Simulation summary

Compound & System & Method & Remark & Reactive adsorption energy E_ads vs. gas-phase adsorbate (more negative = stronger binding) [eV] \\
\hline
atomic Cl adsorbed on α-cristobalite SiO2(101) with 4.9 Si-H per nm² & coverage 0.61 per nm², reacted: on 1 Si, H came loose from the slab, and in the surface 1 Si-H bond opened & RPBE-D3//r2SCAN+rVV10 & not checked against measurements; other products may be lower & -0.81 \\
SiF4 adsorbed on chlorinated rutile TiO2(110), with 2.6 terminal Cl and 2.6 bridging Cl per nm² & coverage 0.87 per nm², reacted: split into SiF3 (on O) and F (on Ti), 1 Si-F bond opened & ωB97M-V//r2SCAN+rVV10 & not checked against measurements; depends on the slab's thickness; other products may be lower & -0.82 \\
AlHMe2 adsorbed on bare Ge(100), with buckled dimers (p(2×2)) & coverage 0.78 per nm², reacted: split into AlC2H6 (on Ge) and H (on Ge), 1 Al-H bond opened & RPBE-D3//r2SCAN+rVV10 & the same calculation in r2SCAN+rVV10 missed its lab check; counts from the monomer, though the vapour can be largely dimers; other products may be lower & -1.55 \\
GaEt3 adsorbed on Si(100)-(2×1), with one F on each dimer atom & coverage 0.85 per nm², reacted: split into GaC4H10F (with F from the surface, unbound) and C2H5 (on Si), 1 Ga-C bond opened & r2SCAN+rVV10 & not checked against measurements; other products may be lower & -1.68 \\
HBr adsorbed on aminated monoclinic HfO2(001), with 3.8 bridging NH2 and 3.8 bridging OH per nm² & coverage 0.95 per nm², reacted: split into Br (on Hf) and H (on O), 1 Br-H bond opened & ωB97M-V//r2SCAN+rVV10 & not checked against measurements; the surface is metastable, as it has a lower form; other products may be lower & -1.56 \\
atomic O adsorbed on fluorinated α-Al2O3(0001), with 15.3 bridging F per nm² & coverage 0.73 per nm², reacted: OF (with F from the surface, on Al) & r2SCAN+rVV10 & not checked against measurements; other products may be lower & -0.21 \\
SiH2(NEt2)2 adsorbed on Ru(0001), with a full layer of H in fcc hollows & coverage 0.63 per nm², reacted: SiC8H23N2 (with H from the surface, on Ru) & r2SCAN+rVV10 & not checked against measurements; other products may be lower & -1.39 \\
ZrCp(NMe2)3 adsorbed on bare Ti(0001) & coverage 0.84 per nm², reacted: split into ZrC9H15N2 (on Ti), 4 × H (on Ti) and C2H4N (on Ti), 1 Zr-N and 4 C-H bonds opened & r2SCAN+rVV10 & this method missed its lab check; the slab's magnetism is unchecked; the slab's magnetism is probably much exaggerated; other products may be lower & -9.70 \\
SiCl4 adsorbed on bare Ni(111) & coverage 1.20 per nm², reacted: split into SiCl2 (on Ni) and 2 × Cl (on Ni), 2 Si-Cl bonds opened & r2SCAN+rVV10 & this method missed its lab check; other products may be lower & -3.03 \\
acetic acid adsorbed on GaN(0001), with NH2 on three in four of the top Ga atoms and NH3 on the rest & coverage 0.95 per nm², reacted: split into C2H3O2 (unbound) and H (on N), 1 O-H bond opened & RPBE-D3//r2SCAN+rVV10 & not checked against measurements; the slab has an unscreened polarization field; other products may be lower & -0.68 \\
InMe3 adsorbed on bare wurtzite ZnO(10-10) & coverage 0.75 per nm², reacted: split into InC2H6 (on O) and CH3 (on Zn), 1 In-C bond opened & HSE06-D3//r2SCAN+rVV10 & not checked against measurements; other products may be lower & -1.94 \\
GeH4 adsorbate on the Ti-terminated face of bare TiN(111) & coverage 1.08 per nm², reacted: split into GeH (on Ti) and 3 × H (on Ti), 3 Ge-H bonds opened & RPBE & the same calculation in r2SCAN+rVV10 missed its lab check; may include a change of the slab's magnetic state; the slab's magnetism is unchecked & -5.17 \\
MoO2Cl2 adsorbed on bare monoclinic ZrO2(-111) & coverage 0.75 per nm², reacted: split into MoO2Cl (on O and Zr) and Cl (on Zr), 1 Mo-Cl bond opened & RPBE-D3//r2SCAN+rVV10 & not checked against measurements; other products may be lower & -2.26 \\
HfCp(NMe2)3 adsorbed on bare Si0.5Ge0.5(100), with buckled dimers (p(2×2)) & coverage 0.82 per nm², reacted: split into HfC9H17N2 (on Ge) and C2H6N (on Si), 1 Hf-N bond opened & ωB97M-V//r2SCAN+rVV10 & the same calculation in r2SCAN+rVV10 missed its lab check; one random arrangement of the alloy; other products may be lower & -3.01 \\
SiH3Cl adsorbed on bare cubic TaN(100), distorted & coverage 0.65 per nm², reacted: split into SiH2 (on N and Ta), H (on Ta) and Cl (on Ta), 1 Si-H and 1 Si-Cl bonds opened & rev-vdW-DF2 & the same calculation in r2SCAN+rVV10 missed its lab check; the thin slab distorts; the surface is metastable, as it has a lower form; other products may be lower & -2.26 \\
MoF6 adsorbed on amorphous Si3N4 with 4.3 NH2 and 4.3 NH per nm² & coverage 0.86 per nm², reacted: split into MoF5 (on N) and F (on Si), 1 Mo-F bond opened & HSE06-D3//r2SCAN+rVV10 & not checked against measurements; one small patch, and a learned potential made the glass; the surface is metastable, as it has a lower form; other products may be lower & -3.67 \\
HF on amorphous InGaZnO4 with 6.9 OH/nm² & coverage 0.86 per nm², reacted: split into F (on Ga) and H (on O), 1 F-H bond opened & rev-vdW-DF2//r2SCAN+rVV10 & not checked against measurements; one small patch, and a learned potential made the glass; the surface is metastable, as it has a lower form; other products may be lower & -1.50 \\
Cl2 adsorbate on the clean (111) surface of copper & coverage 1.14 per nm², reacted: split into 2 × Cl (on Cu), 1 Cl-Cl bond opened & r2SCAN+rVV10 & this method missed its lab check & -4.60 \\
CF3 adsorbed on bare W(110) & coverage 0.88 per nm², reacted: split into CF (on W) and 2 × F (on W), 2 C-F bonds opened & vdW-DF2 & the same calculation in r2SCAN+rVV10 missed its lab check; other products may be lower & -5.89 \\